Compound & Case & Theory & Remark & Enthalpy of mixing from the two-dimensional end members SiC and GeC of the same structure type [meV per atom] \\
\hline
ordered Si$_{0.5}$Ge$_{0.5}$C & isolated sheet & PET-MAD-S 1.6 (machine-learned potential) & doubtful: the cell and its end members may not have kept one structure & 3.182 \\